First-principles data

Crystal, Space group, System, Method, Remark, Spring constant along the W–C axis for each of the 4 nearest C atoms [eV/Å²]
C, Fd-3m, "W on C's site, charge -1, 1 unpaired electron", r²SCAN, "rough, as its electronic state depends on the k-points; the force constants are rough", 34.8